Computed values

revPBE run on Cd2SeTe (space group R3m) finished: volume = 33.7 Å³/atom
PBEsol run on Ti₂SiGe (space group No. 12), under biaxial strain of -2.4% in the (001) plane finished: density of states within about 0.2 eV of the Fermi level = 0.500 states/eV per atom, mean Fermi velocity = 3.405 10⁵ m/s, energy relative to the unstrained cell = 11.34 meV/atom, mean in-plane stress, positive in tension = -5.347 GPa
PET-MAD-S 1.6 (machine-learned potential) run on Sr₆CN₂S (space group No. 123) finished: lowest optical phonon at the zone centre (negative if imaginary) = -114.1 cm⁻¹
PBEsol run on MgAgAs-type LuNiSb (remark: doubtful: the gap is so narrow that the bands may be inverted) finished: electron effective mass = 0.70 m_e
rev-vdW-DF2 run on rock-salt VC (space group Fm-3m), +2% biaxial strain in the (001) plane, other dimensions held (remark: without LO-TO splitting) finished: highest zone-center phonon = 550 cm-1
PBEsol run on InGaAsP (space group No. 8), under biaxial strain of -2% in the (010) plane finished: lattice constant a = 13.29 Å, lattice constant b = 4.134 Å, lattice constant c = 6.919 Å, density = 5.152 g/cm³, mean distance to the nearest neighbour = 2.413 Å, shortest distance from Ga to its first shell of neighbours = 2.329 Å
GFN1-xTB (tight binding) run on SiC (space group No. 12) finished: shear modulus (Hill average) = 117.8 GPa, Young's modulus (Hill average) = 294.5 GPa, Poisson's ratio (Hill average) = 0.250, longitudinal speed of sound in a polycrystal = 11.07 km/s, transverse speed of sound in a polycrystal = 6.395 km/s, elastic Debye temperature = 934.9 K [measured: SiC (3C, F-43m): Debye temperature 1200 K; SiC (phase not stated): shear modulus 168 GPa (298 K), Young's modulus 450 GPa (ceramic, 298 K), longitudinal speed of sound 12 km/s (ceramic, 298 K, hot-pressed), transverse speed of sound 7.485 km/s (ceramic); SiC (α (mainly 6H), P63mc): Poisson's ratio 0.16 (ceramic, pressureless sintered with B, residual graphite, density 3.163 g/cm3, ultrasonic wave speeds)]
PBEsol run on lanthanum scandium aluminum oxide La₂ScAlO₆ (space group No. 123), lattice fixed to that of La₂GaAlO₆ finished: mean distance to the nearest neighbour = 2.026 Å, mean distance from the Sc site to its 6 nearest neighbours = 1.947 Å